{"formula": "clean Ru(0001)", "case": "trimethylaluminium adsorbed on a full inhibitor layer of butanethiol (bound by BuSH → C4H9S* + ½ H2; 5.7 per nm²), surface cell area 1.57 nm²", "xc": "transition-state theory on r2SCAN+rVV10", "remark": "not checked against measurements; with estimated vibrations", "Arrhenius activation energy of molecular desorption at 250 °C [eV]": 0.34, "log10 of the pre-exponential factor for molecular desorption in s⁻¹ at 250 °C": 15.9, "log10 of the molecular desorption rate constant in s⁻¹ at 150 °C": 11.9, "log10 of the molecular desorption rate constant in s⁻¹ at 250 °C": 12.7}
{"formula": "Tc + Tc system (two neutral atoms in free space)", "case": "best candidate found for the electronic ground state", "xc": "scalar-relativistic r2SCAN", "E(next) − E(lowest) for the electron configurations found at R = 0.9 Å [eV]": 0.53, "E(next) − E(lowest) for the electron configurations found at R = 1 Å [eV]": 0.23, "E(next) − E(lowest) for the electron configurations found at R = 1.1 Å [eV]": 0.06, "E(next) − E(lowest) for the electron configurations found at R = 1.2 Å [eV]": 0.01, "E(next) − E(lowest) for the electron configurations found at R = 1.3 Å [eV]": 0.08, "E(next) − E(lowest) for the electron configurations found at R = 1.4 Å [eV]": 0.36}
{"formula": "the gas-phase dissociative ionization e⁻ + LaCl2I → LaCl2 + I⁺ + 2 e⁻", "xc": "B2GP-PLYP-D3(BJ)//ωB97X-D3(BJ)", "remark": "not checked against measurements; includes a large, rough spin-orbit shift", "thermodynamic energy threshold E_thr at 0 K [eV]": 14.18}
{"formula": "a-SiCN:H (21 at.% H, Si₄₆N₃₂C₂₆H₂₈)", "case": "one Ne atom, saddle-point configuration, bottleneck ring of one model cell (6 Si, 3 C, 3 N), center-to-nearest-atom distance 1.47 Å in the undisturbed glass, minimum contact distance 1.87 Å (Ne···H)", "xc": "r2SCAN+rVV10", "remark": "the glass is a bond-switching model", "harmonic vibrational frequency of the guest's highest mode with the glass atoms frozen [1/cm]": 440, "rigid-host harmonic frequency ω of guest mode 2 (in descending order of frequency) [1/cm]": 260}
{"formula": "amorphous HfO₂ MIM capacitor with Ru(0001) electrodes", "case": "O atom (bonded to 3 Hf at 2.04 to 2.23 Å; 5.2 Å into the amorphous HfO2 from the electrode's outer plane) in a stack", "xc": "LAK ΔSCF on r2SCAN geometries", "remark": "atoms' shifts narrowly missed their lab check; one small model of the interface; the stack has a lower, rebuilt form; the shift's zero is unsure by a few tenths of an eV", "O 1s core-level shift with respect to the mean binding energy in a-HfO₂ 3–5.5 Å from the metal [eV]": -0.28}
{"formula": "beta-Ga2O3", "sg": "C2/m", "case": "C on O's site, charge +4, at a 4-fold site of Ga and a 3-fold site of O, C1 symmetry", "xc": "DFT (r2SCAN)", "remark": "further local modes may be missing", "average C–O bond length (3 bonds of the defect C, 80-site supercell, single k-point) [Å]": 1.289, "net integrated spin magnetization [μB]": 0}
{"formula": "As on In's site near the interface of Al2O3 on In-terminated InAs(001)", "case": "6.8 Å into the InAs from interface 1, the upper cation-terminated (001) face of InAs against Al2O3, at a site bonded to 4 As", "xc": "DFT (r2SCAN)", "remark": "one site in one model; the same calculation in HSE06 missed its lab check", "effective electron correlation energy, U_eff, of the defect in charge state +1 [eV]": 0.07, "effective electron correlation energy, U_eff, of the defect in charge state 0 [eV]": 0.94}
{"formula": "amorphous InGaZnO₄ with a surface OH density of 6.9 nm⁻²", "case": "O atom (in C2H6GaO; bonded to H and Ga, and to Ga of the surface) of the adsorbed product of the step O-GaEt2* + H2O → O-GaEt(OH)* + C2H6 (earlier: GaEt3 binds at O-H and loses Et as C2H6), adsorbed at an areal density of 0.86/nm²", "xc": "r2SCAN on r2SCAN+rVV10 geometries", "remark": "one small patch, and a learned potential made the glass; the surface is metastable, as it has a lower form; the product may have lower forms", "O Bader charge (ground state) [e]": -1.26, "net Bader charge of the core-ionized oxygen atom, core-hole charge included [e]": -0.82, "number of electrons gained by the adsorbate on core-hole formation from Bader analysis, which overestimates the charge transfer": 0.25}
{"formula": "Ba1 Zn5", "sg": "Cmcm, #63", "case": "r²SCAN geometry, cell setting with c < b < a", "xc": "HSE06 + Boltzmann transport with a constant relaxation time", "remark": "the same calculation in r2SCAN missed its lab check on Hall coefficients for a constant mean free path", "low-field ordinary Hall constant at 295 K for a field applied along the a direction (positive if hole-like) [×10⁻¹⁰ m³/C]": 5.79, "initial slope dρ_H/dB of the ordinary Hall resistivity for B ∥ b at 295 K (negative if electron-like) [×10⁻¹⁰ m³/C]": 2.27, "initial slope dρ_H/dB of the ordinary Hall resistivity at 295 K for B ∥ c (negative if electron-like) [×10⁻¹⁰ m³/C]": -1.92, "295 K ordinary Hall coeff. (low field, avg. over directions, − for electrons, + for holes) [×10⁻¹⁰ m³/C]": 2.05}
{"formula": "Wulff shape of monoclinic (P21/c) ZrO2", "case": "bare, built from the faces (-101), (-111), (001), (010), (011), (100), (101), (110), (111)", "xc": "r2SCAN+rVV10", "remark": "not checked against measurements", "area share of the (011) faces [%]": 0.0, "area share of the (110) faces [%]": 3, "area share of the (101) faces [%]": 0.0}
{"formula": "alpha-cristobalite SiO₂ (101) surface carrying 4.9 × 10¹⁴ single silanols/cm²", "case": "band of the C-C stretch of CH3 bonded to C (mixed with the rock of CH3 bonded to C; 2 modes per cell) at the reacting site after the step O-H* + Mo(NtBu)2(NMe2)2 → O-Mo(NtBu)2(NMe2)* + HNMe2, 1.6 nm² surface cell", "xc": "r2SCAN+rVV10", "remark": "such values missed their lab check in r2SCAN+rVV10; the product may have lower forms", "intensity-weighted mean harmonic frequency [1/cm]": 813, "harmonic wavenumber after deuteration (H → D) [1/cm]": 704}
{"formula": "the reaction CHCHCHC* → CCHCHC* + H* on N/Ti-terminated TiN(100)", "xc": "harmonic transition-state theory on rev-vdW-DF2", "remark": "this method missed its lab check on barriers", "log10 k_f(200 °C) in s⁻¹": -1.2, "log10 k_f(300 °C) in s⁻¹": 1.1, "log10 k_f(400 °C) in s⁻¹": 2.8, "log10(k_rev/s⁻¹) at 300 °C, per site at unit coverages": 9.6}
{"formula": "vapor-phase conversion of Zn(CH₃)₂ and CH₃ into Zn(CH₂)(CH₃) and CH₄ by an abstraction mechanism", "xc": "PW6B95-D3(BJ)//ωB97X-D3(BJ)", "ΔH_rxn at 298 K [kJ/mol]": -20.5}
{"formula": "gaseous MoF3", "case": "name: molybdenum trifluoride", "xc": "B2GP-PLYP-D3(BJ)//ωB97X-D3(BJ)", "remark": "not checked against measurements; a ground state's spin is unsure", "EA (adiabatic) [eV]": 1.22, "anion VDE [eV]": 2.28}
{"formula": "clean W(110)", "case": "reaction [Cl]* + Hf(NMe2)4 → NMe2* + [Cl]Hf(NMe2)3 (Hf(NMe2)4 = tetrakis(dimethylamido)hafnium) at a full inhibitor layer of trichloro(propyl)silane (bound by Si(nPr)Cl3 → SiC3H7* + 3 Cl*; 1.3 per nm²), 1.48 nm² surface unit cell, gas-phase pressure of 10 Pa", "xc": "transition-state theory on optB88-vdW//r2SCAN+rVV10", "remark": "not checked against measurements; from a constrained structure, not a true saddle; with estimated vibrations", "Arrhenius E_a of the reaction from the adsorbed state at 250 °C [eV]": 0.59, "log10 of the forward rate constant from the adsorbed state (s⁻¹) at 250 °C": 7.4, "log10 of the probability of reaction per gas-surface collision at 250 °C": -1.7}
{"formula": "wurtzite GaN with In on 33.3% of the cation sites", "case": "stress-free, one quasi-random Ga32In16N48 cell", "xc": "r2SCAN+rVV10", "remark": "not checked against measurements", "piezoelectrically stiffened longitudinal sound velocity along the c axis [km/s]": 7.19}
{"formula": "F_i in a-In-Zn-O (In:Zn = 1:2)", "case": "fluoride site at q = -1, F–Zn bond lengths 2.00, 2.35 and 2.36 Å, E_F at the CBM, referenced to ½F₂", "xc": "hybrid DFT (HSE06)", "remark": "a learned potential made the glass; not checked against measurements; one site in one model", "ΔE_f (charge -1) [eV]": -3.16}
{"formula": "face-centered cubic Au", "case": "Si substitutional (Si_Au)", "xc": "DFT (r2SCAN)", "remark": "the same calculation in PBEsol missed its lab check", "relaxation volume [Å3]": -2.2, "dE_f/dε for biaxial strain in the (111) plane, tension positive [meV/%]": 11, "∂E_form/∂ε for [100] uniaxial loading with free lateral relaxation, tensile strain positive [meV/%]": 1}
{"formula": "C₂H₆* decomposition to 2 CH₃* over silicon-terminated HfSi(210) (axis convention b < c < a)", "xc": "optB88-vdW//rev-vdW-DF2", "remark": "the same calculation in rev-vdW-DF2 missed its lab check", "forward activation barrier from the adsorbed reactant [eV]": 2.58, "transition-state level on the energy profile, with the gas-phase reactant as zero [eV]": 2.13}
{"formula": "amorphous HfO2 with 6.7 OH per nm²", "case": "reaction AsH3 → AsH2* + H*, 1.19 nm² cell", "xc": "r2SCAN+rVV10", "remark": "not checked against measurements; one patch of a glass that a learned potential made", "reaction energy with the products still adsorbed, referenced to the separated reactants [eV]": 1.36}
{"formula": "Ir(111) with an adatom", "case": "reaction Ir(HCOO)2* → Ir(HCOO)2(g) at the added Ir atom (originally bonded to 3 Ir), 1.59 nm² cell", "xc": "r2SCAN+rVV10", "remark": "not checked against measurements", "energy cost of releasing the etch product from the surface into the gas phase [eV]": 4.87}
{"formula": "Si2 Ti1", "sg": "Fddd, #70", "case": "vacancy-mediated Si self-diffusion jump, 2.67 Å hop along (0, 0.32, 0) in crystal coordinates, cell axes labeled in order of increasing length", "xc": "DFT (r2SCAN)", "remark": "not checked against measurements", "saddle-point energy relative to the initial state [eV]": 0.27}
{"formula": "Si(100)-(2×1) with H-Si-Si-H surface dimers (one H per dimer atom)", "case": "reaction Si-H* + HfCp(OMe)3 → Si-Hf(C5H5)(OMe)2* + MeOH (HfCp(OMe)3 = (cyclopentadienyl)trimethoxohafnium), 1.18 nm² surface unit cell, gas-phase pressure of 10 Pa", "xc": "transition-state theory on HSE06-D3(BJ)//r2SCAN+rVV10", "remark": "r2SCAN+rVV10 missed its lab check on sticking probabilities; with estimated vibrations", "base-10 logarithm of the per-site net rate in s⁻¹ at 150 °C, assuming no competing reactions": -9.4, "base-10 logarithm of the per-site net rate in s⁻¹ at 250 °C, assuming no competing reactions": -8.4, "base-10 logarithm of the per-site net rate in s⁻¹ at 350 °C, assuming no competing reactions": -7.7, "base-10 logarithm of the per-site net rate in s⁻¹ at 450 °C, assuming no competing reactions": -7.2}
{"formula": "Cu1 Ga1 Hf1", "sg": "P6₃/mmc, #194", "case": "relaxed using the r2SCAN functional", "xc": "HSE06 + Boltzmann transport with a constant mean free path", "remark": "the same calculation in r2SCAN missed its lab check; the lattice has imaginary phonons at 295 K in one or more functionals", "low-field ordinary Hall constant at 295 K for a field applied along the a direction (positive if hole-like) [×10⁻¹⁰ m³/C]": 1.16, "initial slope dρ_H/dB of the ordinary Hall resistivity at 295 K for B ∥ c (negative if electron-like) [×10⁻¹⁰ m³/C]": 4.58, "295 K ordinary Hall coeff. (low field, avg. over directions, − for electrons, + for holes) [×10⁻¹⁰ m³/C]": 2.30}